With r2SCAN+rVV10, we obtain for CsHgTlCl6 (11-20) in P312, #149 (13.7 Å thick layer) (remark: doubtful: it includes the strain energy of another functional's geometry) a surface energy of 0.2 J/m².
With MS2, we obtain for a neutral Pd vacancy in PdPtGe in P31m (27-atom cell, from the pure elements) (remark: doubtful: it includes the strain energy of another functional's geometry) a formation energy of 1.2 eV.
With PET-OMAD-S+D3(BJ) (machine-learned potential), we obtain for Al2In13Ga9Se24 in P31m, #157 (two dopants in close proximity) an interaction energy of the pair (negative for attraction) of 0.198 eV.
With r²SCAN, we obtain for the point defect Ir_Cu^× in Ir2NiCu2Al3 in Cmm2, #35 (32 atoms/cell) a mean outward shift of the defect site's first shell of neighbours of 0.023 Å and a largest shift of a host atom of 0.148 Å.
Calculations on the point defect Sn_Al in Al6Ge5 in R-3c, #167 (site fraction 1/24) with r²SCAN yield a lattice constant a of 11.52 Å, a lattice constant c of 11.70 Å, a mean distance from the doped site to its 5 nearest neighbours of 2.774 Å and a change in volume per atom of 1.305 %.
With PBEsol, we obtain for the point defect Va_Mo^× in MoMnIr2 in P4/mmm, #123 (pure-element reservoirs, 32-atom supercell) (remark: doubtful) a formation energy of 2.6 eV.
With PET-OMat-S (machine-learned potential), we obtain for the point defect Sn_Cu in B2 PdCu (site fraction 1/16) a substitution energy of -1.7 eV.
With PBEsol, we obtain for Ag2CrO2 (10-10) in P-3m1, #164 (10.1 Å thick layer) a surface energy of 1.1 J/m².
Calculations on the point defect Y_Ir^× (next to 3 Y and 6 Zn) in YIrZn in P31m, #157 (pure-element reservoirs, 27-atom supercell) with PBEsol yield a formation energy of 2.9 eV.
Calculations on Y5Pd4In in P4/mmm, #123 with MACE-MPA-0 (machine-learned potential) yield an elastic constant C44 of 29.77 GPa, a Poisson's ratio (Hill average) of 0.322, a longitudinal speed of sound in a polycrystal of 3.967 km/s, a transverse speed of sound in a polycrystal of 2.034 km/s and an elastic Debye temperature of 239.0 K.
Calculations on MgGa2GeN4 in Pmm2, #25 with r²SCAN yield an electron effective mass of 0.20 electron masses.
Calculations on ScMo5 (100) in Cmmm, #65 (11.1 Å thick layer) with HSE06 yield a work function of 4.4 eV.
Calculations on the point defect Va_Au^× (site 5 of 7) in Au12CuIn3 in Amm2, #38 (32 atoms/cell) with r²SCAN yield a mean outward shift of the defect site's first shell of neighbours of -0.074 Å and a largest shift of a host atom of 0.146 Å.
Calculations on the point defect Ta_Nb (14-fold site) in Nb6CP2 in C2/m, #12 (site fraction 1/18) with r²SCAN yield a density of states within about 0.4 eV of the Fermi level of 0.428 states/eV per atom.
Calculations on VIr3 (0001) in P6_3/mmc, #194 (8.6 Å thick layer) with HSE12s (remark: doubtful: it includes the strain energy of another functional's geometry) yield a surface energy of 3.0 J/m².
With PBEsol, we obtain for a neutral C interstitial in V2MoFe in P4/mmm (32-atom cell) (remark: doubtful: the average over energy may be far from the value at the Fermi level itself, and can even change the other way) a density of states within about 0.4 eV of the Fermi level of 0.760 states/eV per atom.